Within HSE12, the (11-20) surface of CaAlSiH (P3m1) (8.2 Å film) is found to have a valence band maximum below the vacuum level of 4.54 eV.

UCu₂As₂ (P3̄m1) was studied in PBEsol+SOC, where its electronic density of states near the Fermi level (within about 0.4 eV) equals 0.952 states/eV per atom, its largest local spin magnetic moment μ_spin equals 1.701 Bohr magnetons and its largest absolute orbital contribution to an atom's magnetic moment equals 2.283 Bohr magnetons.

Within HSE06, the (010) face of Pb₃S₂Se (C2/c) (thickness t = 19.0 Å) is found to have a calculated bandgap of 0.66 eV.

Ti₂NiAl₃ (P6₃/mmc) was studied in HSE06 (remark: doubtful), where its formation energy per atom equals -0.56 eV atom⁻¹.

Zn substituting for Cr in CrSbSe3 (Pnma) (1 in 8) was studied in r2SCAN+rVV10 (remark: doubtful: it includes the strain energy of another functional's geometry), where its substitution energy E_sub equals 1.51 eV.

A sheet of HfSeH2 (R-3m) (1 layer) was studied in TASK, where its electron affinity equals 4.29 eV.

Pd substituting for Ni (site 2 of 4) in RhCo5Ni4 (P1) (1 in 12) was studied in HSE06 (remark: doubtful: the cell isn't fully relaxed), where its electronic density of states near the Fermi level (within about 0.4 eV) equals 0.274 states/eV per atom, its spin polarization ratio near the Fermi energy equals -20.80 %, its net μ_spin per cell equals 44.59 Bohr magnetons and its largest local spin magnetic moment μ_spin equals 2.348 Bohr magnetons.

Within HSE12s, the (010) surface of ZrPd2Si2 (Cmc21) (16.8 Å film) (remark: doubtful: it includes the strain energy of another functional's geometry) is found to have a γ_surf of 1.97 J m⁻².

Within PBEsol, Mg₂Cu₂HfSiO₈ (C2/m) is found to have a V/N of 10.5 Å³/atom.

Within MN15-L, Pd2In3 (P-3m1) is found to have an electronic density of states near the Fermi level (within about 0.4 eV) of 0.286 states/eV per atom.

An ultrathin sheet of Zr₂TiS₄Se₂ (Cm) (2 layers thick) was studied in rVV10, where its hole conductivity effective mass (directional harmonic mean) equals 0.248 m_e.

The neutral In vacancy (site 2 of 3) in In₃Ga₂Al₃As₈ (Cm) (relative to the pure elements, supercell of 48 atoms) was studied in HSE06 (remark: doubtful: it includes the strain energy of another functional's geometry), where its E_f equals 4.12 eV.

Neutral Cr on the Nb site in Nb₂Cr₃Si (P6₃/mmc) (relative to the pure elements, supercell of 36 atoms) was studied in vdW-DF-C09 (remark: doubtful: it includes the strain energy of another functional's geometry), where its E_f equals 1.50 eV.

SrFeRhP2 (I-4m2) was studied in PBEsol, where its stiffness matrix element C33 equals 101.4 GPa, its stiffness matrix element C44 equals 39.50 GPa, its Poisson's ratio from the Hill-averaged bulk and shear moduli equals 0.259, its polycrystalline longitudinal elastic wave velocity vl equals 5.341 km/s, its isotropic aggregate VS equals 3.047 km/s and its elastic Debye temperature θD equals 392.2 K.

CaZn₂TeO₆ (R3) was studied in HSE06, where its hole conductivity effective mass (directional harmonic mean) equals 3.533 m_e.

The (112̄0) face of Cu₂Al₃ (P3̄m1) (thickness t = 8.2 Å) was studied in PBEsol (remark: doubtful), where its electronic density of states near the Fermi level (within about 0.2 eV) equals 0.253 states/eV per atom.

Within r2SCAN+rVV10, TaRu₅Al₄ (P4/mmm) is found to have an electronic density of states near the Fermi level (within about 0.4 eV) of 0.505 states/eV per atom.

LaPtAs (P6̄m2) was studied in r²SCAN, where its electronic density of states near the Fermi level (within about 0.2 eV) equals 0.325 states/eV per atom and its average Fermi velocity equals 3.469 10⁵ m/s.

Within WC, Pt substituting for Co (6-fold site) in YCo4Al (P-6m2) (1 in 24) (remark: doubtful: it includes the strain energy of another functional's geometry) is found to have a substitution energy E_sub of -0.76 eV.

Within LDA, the (010) face of MoCr (Cmmm) (thickness t = 10.7 Å) is found to have a work function Φ of 4.54 eV.

Within optB88-vdW, a slab model of the (112̄0) surface of Ti₆GaN (thickness ≈ 12 Å, indices referred to the ordered cell) is found to have a calculated bandgap of 0.00 eV.

Within r²SCAN, Pb substituting for Al (next to 4 Co and 4 Fe) in Fe3CoAl4 (P4/mmm) (1 in 16) (remark: doubtful) is found to have an electronic density of states near the Fermi level (within about 0.4 eV) of 0.741 states/eV per atom, a spin polarization ratio near the Fermi energy of -67.13 % and a largest local spin magnetic moment μ_spin of 0.990 Bohr magnetons.

Within HSE06, GeSi₁₁ (P31m) is found to have a calculated max. energy gap near EF of 0.961 eV and a calculated highest occupied to lowest unoccupied eigenvalue gap of 0.961 eV.

Within PBEsol, neutral Cu in an interstitial position in Cd₂ZnTe₃ (P1) (supercell size: 36 atoms) is found to have a calculated max. energy gap near EF of 0.670 eV and a calculated highest occupied to lowest unoccupied eigenvalue gap of 0.000 eV.

Within r2SCAN+SOC, the neutral Pt vacancy (next to 6 Pt, 1 Sc and 7 Y) in Y₅ScPt₆ (C2/m) (relative to the pure elements, supercell of 24 atoms) (remark: doubtful: it includes the strain energy of another functional's geometry) is found to have an E_f of 2.00 eV.

Within r²SCAN, the neutral Cu vacancy in Pt₃Cu₂ (R3̄m) (supercell size: 35 atoms) is found to have an average outward movement of the atoms coordinating the defect site of -0.022 Å and a max. displacement of host atoms of 0.039 Å.

Within PBEsol, WMoAl₂ (P4mm) is found to have an elastic Debye temperature θD of 465.3 K.

Within HSE06, Li₄Sr₃Si₂N₆ (C2/m) is found to have a calculated max. energy gap near EF of 3.214 eV and a calculated highest occupied to lowest unoccupied eigenvalue gap of 3.214 eV.

Within r²SCAN, RhCo3Al4 (P4/mmm) is found to have an electronic density of states near the Fermi level (within about 0.4 eV) of 0.424 states/eV per atom.

Within r²SCAN, the (10-10) surface of CePd2In (P63/mmc) (4.0 Å film) is found to have an electronic density of states near the Fermi level (within about 0.2 eV) of 0.778 states/eV per atom, a spin polarization ratio near the Fermi energy of 14.77 % and a largest local spin magnetic moment μ_spin of 1.056 Bohr magnetons.

Within HSE06, the (100) face of SrPtZn (P4/nmm) (thickness t = 4.3 Å) is found to have an electronic density of states near the Fermi level (within about 0.2 eV) of 0.250 states/eV per atom.

Within r²SCAN, the neutral C vacancy in K₂MgC₂O₆ (R3̄m) (supercell size: 33 atoms) is found to have a net μ_spin per cell of 2 Bohr magnetons and a largest local spin magnetic moment μ_spin of 0.868 Bohr magnetons.